Calculated properties

Within EAM (force field), the (001) surface of CuAl6 (I4/mmm) (13.4 Å film) is found to have a surface energy of 0.97 J/m2. Within vdW-DF, the (001) surface plane of orthorhombic ZrIr₂Si (Cmcm) (6.9 Å film) (remark: doubtful: it includes the strain energy of another functional's geometry) is found to have a surface energy of 2.86 J/m2. Within LDA, the (100) surface plane of tetragonal LaScRhSi₂ (I4̄m2) (8.3 Å film) (remark: doubtful: it includes the strain energy of another functional's geometry) is found to have a surface energy of 1.72 J/m2. Within PET-OMat-S (machine-learned potential), the (110) surface of Ba2SrCl6 (Immm) (8.2 Å film) is found to have a surface energy of 0.16 J/m2.